Cs2AgAuO2 (space group Fmmm) | PBE+D3(BJ) | mean atomic volume: 27.0 A^3/atom
Al₃GaIn₄S₂Se₆ (space group P3m1, trigonal) | revPBE+D3(BJ) (remark: doubtful: it includes the strain energy of another functional's geometry) | E_f: -0.55 eV/atom
iron cobalt selenide FeCo₈Se₈ (space group Fm-3m, cubic) | PBE | density of states N(E) averaged over approximately EF ± 0.4 eV: 0.563 states/eV per atom
NaCl (sodium chloride), neutral Na vacancy (V_Na), supercell of 54 atoms, under chlorine-rich conditions | PBEsol | defect formation energy: 1.35 eV
hafnium nickel arsenide HfNi₄As₂, (001) thin film, ca. 8 Å thick, in the ordered crystal's own setting | PBEsol | density of states N(E) averaged over approximately EF ± 0.2 eV: 0.830 states/eV per atom
MoFePt2 (space group P4/mmm), (110) surface, 7.7 Å film | PBE | magnetic moment: 0.81 μB per atom
Ga2BSbAs2 (space group P3m1), (11-20) surface, 5.8 Å film | r2SCAN | average nearest-neighbor distance: 2.272 angstrom | film thickness t from the outermost nuclear positions: 4.512 angstrom | shortest nearest-neighbor distance: 2.006 angstrom
hcp Ir (space group P63/mmc) | PBEsol (remark: doubtful) | average vF: 5.381 10⁵ m/s